Computed values

1. UTh3C4 in No. 123: r2SCAN+rVV10 max. atomic moment 1.09 Bohr magnetons, spontaneous magnetization 0.00 T, modulus of the electron spin polarization P(EF) 0.00 %, magnetic energy difference ΔE = E_other − EFM (lowest-energy other order) -15.2 meV per magnetic atom
2. CuGdO3 in No. 167: DFT (r2SCAN) max. atomic moment 6.86 Bohr magnetons, spontaneous magnetization 0.00 T, magnetic energy difference ΔE = E_other − EFM (lowest-energy other order) -62 meV per magnetic atom
3. PdPtAu in P4/nmm: DFT (r2SCAN) (remark: the magnetic order is undecided) max. atomic moment 0.46 Bohr magnetons, spontaneous magnetization 0.17 T, modulus of the electron spin polarization P(EF) 39 %, magnetic energy difference ΔE = E_other − EFM (lowest-energy other order) 0.0 meV per magnetic atom
4. AlCu4MnBa4 in No. 11: r2SCAN+rVV10 max. atomic moment 3.91 Bohr magnetons, spontaneous magnetization 0.00 T, modulus of the electron spin polarization P(EF) 0.00 %, magnetic energy difference ΔE = E_other − EFM (lowest-energy other order) -48 meV per magnetic atom
5. Pt6PdNi2 in No. 162: DFT (r2SCAN) max. atomic moment 1.24 Bohr magnetons, spontaneous magnetization 0.00 T, modulus of the electron spin polarization P(EF) 0.00 %, magnetic energy difference ΔE = E_other − EFM (lowest-energy other order) -22 meV per magnetic atom
6. CsW2O6 in R3m: DFT (r2SCAN) max. atomic moment 0.35 Bohr magnetons, spontaneous magnetization 0.04 T, modulus of the electron spin polarization P(EF) 38 %, magnetic energy difference ΔE = E_other − EFM (lowest-energy other order) 37 meV per magnetic atom
7. Ni13Ho6Si3 in No. 166: DFT (r2SCAN) (remark: 4f moments left out) max. atomic moment 0.51 Bohr magnetons, spontaneous magnetization 0.00 T, modulus of the electron spin polarization P(EF) 0.00 %, magnetic energy difference ΔE = E_other − EFM (lowest-energy other order) -10 meV per magnetic atom
8. CuSeO4 in P-1: r2SCAN+U+rVV10 max. atomic moment 0.74 Bohr magnetons, spontaneous magnetization 0.00 T, magnetic energy difference ΔE = E_other − EFM (lowest-energy other order) -1 meV per magnetic atom; vs observed: CuSeO4 (Pnma): ordered moment = 0.9 μB (for Cu, 7.2 K)
9. ZrHfN in No. 156: DFT (r2SCAN) max. atomic moment 0.04 Bohr magnetons, spontaneous magnetization 0.05 T, modulus of the electron spin polarization P(EF) 14 %
10. Al32Co15Zr12 in No. 123: DFT (r2SCAN) max. atomic moment 1.12 Bohr magnetons, spontaneous magnetization 0.12 T, modulus of the electron spin polarization P(EF) 34 %
11. Nb15MnLaBa7O48 in No. 1: DFT (r2SCAN) (remark: the magnetic order is undecided) max. atomic moment 2.42 Bohr magnetons, spontaneous magnetization 0.04 T, magnetic energy difference ΔE = E_other − EFM (lowest-energy other order) 0.0 meV per magnetic atom
12. CoCaSi2 in No. 166: DFT (r2SCAN) max. atomic moment 0.74 Bohr magnetons, spontaneous magnetization 0.14 T, modulus of the electron spin polarization P(EF) 41 %, magnetic energy difference ΔE = E_other − EFM (lowest-energy other order) 23 meV per magnetic atom
13. Al3MnSc2 in No. 194: DFT (r2SCAN) max. atomic moment 3.48 Bohr magnetons, spontaneous magnetization 0.37 T, modulus of the electron spin polarization P(EF) 1 %, magnetic energy difference ΔE = E_other − EFM (lowest-energy other order) 9 meV per magnetic atom
14. InTi2N in No. 164: DFT (r2SCAN) (remark: the magnetic order is undecided) max. atomic moment 0.07 Bohr magnetons, spontaneous magnetization 0.00 T, modulus of the electron spin polarization P(EF) 5 %, magnetic energy difference ΔE = E_other − EFM (lowest-energy other order) 1 meV per magnetic atom
15. InReFe2 in No. 63: DFT (r2SCAN) (remark: the magnetic order is undecided) max. atomic moment 2.89 Bohr magnetons, spontaneous magnetization 1.01 T, modulus of the electron spin polarization P(EF) 32 %, magnetic energy difference ΔE = E_other − EFM (lowest-energy other order) 0.0 meV per magnetic atom
16. gadolinium sesquioxide in No. 64: DFT (r2SCAN) max. atomic moment 6.83 Bohr magnetons, spontaneous magnetization 0.00 T, magnetic energy difference ΔE = E_other − EFM (lowest-energy other order) -5 meV per magnetic atom